Simulation summary

Formula; Space group; Case; Method; Remark; Result
isolated slab with 12 metal-atom layers built from bulk ferroelectric Pca21 ZrO2 in the (101) orientation; -; spontaneous polarization along c, positive termination takes up 1 OH⁻ and negative termination 1 H⁺, both per 37 Å²; r2SCAN+rVV10; not checked against measurements; "mean bond length in cation layer 7 (counted from the polarization's positive face) 2.148 Å; mean bond length in cation layer 8 (counted from the polarization's positive face) 2.148 Å; mean bond length in cation layer 9 (counted from the polarization's positive face) 2.148 Å; mean bond length in cation layer 10 (counted from the polarization's positive face) 2.147 Å; mean bond length in cation layer 11 (counted from the polarization's positive face) 2.139 Å; mean bond length in cation layer 12 (counted from the polarization's positive face) 2.078 Å"
gas-phase dissociative electron attachment e⁻ + AlMe2(SiMe3) → AlMe2 + SiMe3⁻; -; -; B2GP-PLYP-D3(BJ)//ωB97X-D3(BJ); not checked against measurements; thermochemical threshold energy at 0 K 2.13 eV
amorphous Si2N2O; -; reaction Si-O + H2O → Si-OH + H-O of one molecule with one Si-O bond, at one 1.61 Å bond picked as typical, with the attacked Si bonded to 3 O and 1 N, and the leaving O to 2 Si at an angle of 122° to the bond; r2SCAN on r2SCAN+rVV10 geometries; "the same calculation in r2SCAN+rVV10 missed its lab check on reaction energies; a learned potential made the glass; other bonds change too; the attacked bond doesn't fully break"; reaction energy (from the free gas and the empty glass, negative if favourable) 1.73 eV
reaction Ni(tmeda)Cl2* → Ni(CH3N(CH3)CH2CHN(CH3)CH3)Cl2* + H* on Al/Ni-terminated NiAl(110) precovered with 12.2 Al per nm²; -; 1.64 nm² cell, tmeda: tetramethylethylenediamine; harmonic transition-state theory on r2SCAN+rVV10//rev-vdW-DF2; "the same calculation in rev-vdW-DF2 missed its lab check on clean surfaces' barriers; an adsorbed state may be short-lived; it may split as it lands; the surface itself rearranges; only an estimate, as no saddle converged; may be too fast, as any rise to the separated fragments isn't counted; may be bound too weakly, as this method favours another spin"; "log10 of the forward rate constant in s⁻¹ (200 °C) 1.0; log10 of the forward rate constant in s⁻¹ (300 °C) 3.2; log10 of the forward rate constant in s⁻¹ (400 °C) 4.8"
RhAl; No. 221; Al excess of 0.2 at.%; PBEsol + transition-state theory with r2SCAN vibrations; "the same calculation in r2SCAN missed its lab check on diffusion in compounds; a lower path may exist"; "Arrhenius activation energy at 300 °C of the net-transport (not tracer) diffusivity of whole formula units 4.00 eV; log10 of the net-transport (not tracer) diffusivity of whole formula units in cm²/s at 100 °C -55.1; log10 of the net-transport (not tracer) diffusivity of whole formula units in cm²/s at 300 °C -36.2; log10 of the net-transport (not tracer) diffusivity of whole formula units in cm²/s at 400 °C -31.0"
amorphous TiO2; -; reaction Ti-O + HF → Ti-F + H-O of one molecule with one Ti-O bond, at one 2.17 Å bond picked as typical, with the attacked Ti bonded to 6 O, and the leaving O to 3 Ti at angles of 102° and 112° to the bond; r2SCAN+rVV10; "this method missed its lab check on reaction energies; a learned potential made the glass; other bonds change too; the search is unsure in glasses with a metal; the molecule splits at another bond first; the attacked bond doesn't fully break"; reaction energy (from the free gas and the empty glass, negative if favourable) 0.02 eV
cubic BAs; -; Cu_{i} center; DD-RSH-CAM; -; distance from the Cu atom to its nearest neighbour, B (charge +1) 2.12 Å
(CH3)3CNH2* → CH3C(CH3)CH3* + NH2* on N/Ti-terminated TiN(100); -; -; harmonic transition-state theory on rev-vdW-DF2; this method missed its lab check on barriers; "log10 of the forward rate constant in s⁻¹ (200 °C) -3.0; log10 of the forward rate constant in s⁻¹ (300 °C) 0.1; log10 of the forward rate constant in s⁻¹ (400 °C) 2.3; log10 of the backward rate constant in s⁻¹ (300 °C, per site at unit coverages) 2.1; log10 of the reaction probability per collision from the gas (300 °C) -8.3"
amorphous In-Ga-Zn oxide (In:Ga:Zn = 4:2:3); -; "O atom (bonded to 1 Ga and 2 Zn; 3.97 Å from the defect) at an O vacancy holding two H (charge +2; as one H on metal and a hydroxyl; the missing O was bonded to 3 In and 1 Zn; nearest metals In at 2.0 Å, Zn at 2.1 Å, In at 2.3 Å, In at 2.7 Å and Ga at 3.1 Å)"; r²SCAN; "such values missed their lab check; a learned potential made the glass"; "quadrupole coupling C_Q of ¹⁷O 5.93 MHz; field-gradient asymmetry η 0.15"
adsorbed CH3CCH2N(CH3)CH3 on Ni/Si-terminated NiSi(111); -; -; rev-vdW-DF2; -; "shortest bond from adsorbate C to surface Si 1.97 Å; shortest bond from adsorbate N to surface Si 1.99 Å; longest C-C bond length within the adsorbate 1.55 Å; longest C-N bond length within the adsorbate 1.51 Å"
rock-salt MgO; -; N_{O} center; DD-RSH-CAM; -; "distance from the N atom to its nearest neighbour, O (charge +3) 1.26 Å; displacement of the N atom from the lattice site (charge +3) 1.05 Å; distance from the N atom to its nearest neighbour, Mg (charge +1) 2.22 Å; displacement of the N atom from the lattice site (charge +1) 0.00 Å; distance from the N atom to its nearest neighbour, Mg (charge 0) 2.14 Å; displacement of the N atom from the lattice site (charge 0) 0.00 Å"
Ru(0001) surface with a 1/4 ML p(2×2) oxygen adlayer in hcp hollow sites; -; intact adsorbed SiMe3(NEt2), areal coverage of 0.99 per square nanometer; r2SCAN on r2SCAN+rVV10 geometries; -; work function with the adsorbate 4.12 eV
bare Mo(110) slab; -; "B atom (in BCl; bonded to Cl, and to 4 Mo of the surface) of reacted BCl3 (split into BCl (on Mo) and 2 × Cl (on Mo)), areal coverage of 0.89 per square nanometer"; RPBE ΔSCF on r2SCAN+rVV10 geometries; "not checked against measurements; other products may be lower"; core-level B 1s binding-energy shift (relative to B bonded to 3 Cl in gaseous BCl3, after adding the adsorbate-free surface's work function) -6.72 eV
O vacancy in a stack of orthorhombic Hf0.5Zr0.5O2 between W(001) electrodes; -; sheet concentration of 7.5×10¹³ cm⁻² in orthorhombic-phase Hf0.5Zr0.5O2, 6.5 Å from the electrode's outer atomic plane at interface 2, site with bonds to 2 Hf and 1 Zr; LAK; one site in one model; number of Bader electrons that the electrode gains from the defect 0.59
gaseous LaCl; -; name: lanthanum monochloride; B2GP-PLYP-D3(BJ)//ωB97X-D3(BJ); a ground state's spin is unsure; electronic energy of the triplet relative to the singlet 0.10 eV
In-Ga-Zn oxide (amorphous, 4:1:1 metal atomic ratio); -; "In atom (bonded to 5 O; 3.77 Å from the defect) at an O vacancy holding two H (charge +2; as one H on metal and a hydroxyl; the missing O was bonded to 2 In, 1 Ga and 1 Zn; nearest metals In at 1.6 Å, Ga at 2.4 Å, In at 2.5 Å, Zn at 2.8 Å and In at 3.7 Å)"; HSE06 on r2SCAN geometries; "such values missed their lab check, which had only other elements; a learned potential made the glass"; quadrupole coupling C_Q of ¹¹⁵In -243 MHz
zinc-blende ZnSe; -; Cl_{i} center; HSE06; -; "distance from the Cl atom to its nearest neighbour, Zn (charge +1) 2.30 Å; distance from the Cl atom to its nearest neighbour, Zn (charge -1) 2.41 Å"
In-Ga-Zn oxide (amorphous, 2:1:1 metal atomic ratio); -; O atom (bonded to 2 In and 1 Ga at 1.90 to 2.14 Å), undefected host, quenched structure no. 3; HSE06 on r2SCAN geometries; "such values missed their lab check; a learned potential made the glass"; quadrupole coupling C_Q of ¹⁷O 4.28 MHz
adsorbed K atom (K_ad) on free-standing monolayer 1T-HfS2; -; -; rev-vdW-DF2; "depends on the cell's size; not checked against measurements"; binding energy of the free neutral atom to the sheet (positive if bound) 2.74 eV
beta-Si3N4; No. 176; C_{Si}–C_{N} center, charge 0, spin 1/2, on the N site with 3 Si at a mean 1.73 Å, about Cs symmetry, nucleus: Si with 4 N at 1.72 to 1.77 Å, 4.03 Å from the atom with the most spin, mean of 2 alike; r2SCAN on HSE06 geometries; -; net spin on the atom (in its Voronoi cell) 0.003 electrons
amorphous In-Ga oxide (In:Ga = 1:1); -; "O atom (bonded to 3 In and 1 Ga; 3.89 Å from the defect) at an O vacancy holding one H (charge +1; as H on metal; the missing O was bonded to 1 In and 3 Ga; nearest metals Ga at 1.8 Å, In at 2.0 Å, Ga at 2.5 Å, Ga at 2.7 Å and Ga at 3.0 Å)"; r²SCAN; "such values missed their lab check; a learned potential made the glass"; "quadrupole coupling C_Q of ¹⁷O 3.10 MHz; field-gradient asymmetry η 0.48"
the reaction Co(CO)3(NO)* → Co(CO)3* + NO* on Si-terminated CoSi2(111) precovered with 2.7 O per nm²; -; 1.12 nm² cell; r2SCAN+rVV10//rev-vdW-DF2; "this method puts whole depositions too far uphill; the surface itself rearranges"; reaction energy (each species adsorbed separately) -2.25 eV
amorphous InGaZnO4 of low density (5.53 g/cm³); -; "Ga atom (neighbours O at 1.81, 1.85, 1.85 and 1.93 Å; nearest metal Zn at 2.88 Å; 6.28 Å from the defect) at an O vacancy holding one H (charge 0; as H on metal; the missing O was bonded to 1 In, 1 Ga and 1 Zn; nearest metals Zn at 1.8 Å, In at 2.4 Å, Ga at 2.8 Å, In at 3.2 Å and Zn at 3.4 Å)"; HSE06 on r2SCAN geometries; "a learned potential made the glass; it may ionize in a larger cell; this form is never the stable one in HSE06"; "net s spin on the atom (in its PAW sphere) 0.003 electrons; net p spin on the atom (in its PAW sphere) 0.001 electrons; net d spin on the atom (in its PAW sphere) 0.001 electrons"
dissociative electron attachment to gas-phase AlHCl yielding AlH⁻ + Cl; -; -; CCSD(T)//ωB97X-D3(BJ); not checked against measurements; thermochemical threshold energy at 0 K 3.39 eV
gaseous InH3(NCMe); -; name: (acetonitrile)trihydridoindium; PBE0-D3(BJ)//ωB97X-D3(BJ); not checked against measurements; "vertical ionization energy 9.19 eV; adiabatic ionization energy (the cation is in loosely held pieces) 8.24 eV; adiabatic electron affinity (the anion is in loosely held pieces) 0.52 eV; anion vertical detachment energy (the anion is in loosely held pieces) 1.65 eV"
Co(acac)2 adsorbed on Al/Co-terminated CoAl(110) precovered with 4.4 C2H5 per nm²; -; 1.6 nm² cell, acac: acetylacetonate; rev-vdW-DF2; -; "longest C-C bond length within the adsorbate 1.51 Å; Co-O bond length within the adsorbate 1.84 Å; C-O bond length within the adsorbate 1.29 Å"
4H-SiC; No. 186; H_{i}–O_{C} center, 4H polytype, charge -1, C1 symmetry, local vibrational mode: the 2nd highest of 4, a bend or wag of H across its bonds to Si and Si; r²SCAN; -; "harmonic wavenumber 1364 cm-1; harmonic wavenumber (¹⁸O in place of ¹⁶O at the defect's O) 1362 cm-1"
rutile SnO2; No. 136; V_{Sn} center, charge -2, spin 1, about Ci symmetry, nucleus: Sn with 6 O at 2.06 to 2.08 Å, 3.57 Å from the atom with the most spin, mean of 2 alike; r2SCAN on HSE06 geometries; this charge is never the stable one; net spin on the atom (in its Voronoi cell) -0.001 electrons
MoCl5 adsorbed on Cl-terminated Si(100)-(2×1) with one Cl per dimer atom; -; molecular adsorption, coverage 0.85 nm⁻²; ωB97M-V//r2SCAN+rVV10; not checked against measurements; adsorption energy (negative if bound) -0.45 eV
an extra N atom in amorphous Ti37Al27C36; -; in one cell, at the most stable site, with nearby atoms Al 1.95, Ti 2.04, Ti 2.07, Ti 2.16, Ti 2.23, Ti 2.50 Å away, without zero-point energy; PBEsol on rescaled r2SCAN geometries; "not checked against measurements; the glass itself settled at a site, which makes this unsure; a learned potential made the glass"; solution energy at the most stable site (per atom, from N2 gas) -2.55 eV
gas-phase dissociative ionization e⁻ + Ir(Me-amd)(cod) → Ir(Me-amd)⁺ + cod + 2 e⁻; -; Me-amd: N,N'-dimethylacetamidinato, cod: 1,5-cyclooctadiene; B2GP-PLYP-D3(BJ)//ωB97X-D3(BJ); not checked against measurements; thermochemical threshold energy at 0 K 11.38 eV
Cl at the Σ13 (510)[001] symmetric tilt grain boundary in fcc Cu; -; substituting for Cu, 1.02 solute atoms per nm²; r2SCAN + Landauer transport; "this method missed its lab check on pure metals' clean boundaries; may not be converged"; "specific resistance added to the clean boundary's 0.137 fΩ m²; specific resistance 0.249 fΩ m²; mean electron reflection probability 21.9 %; Landauer conductance per area 0.8814 ×10¹⁵ S/m²"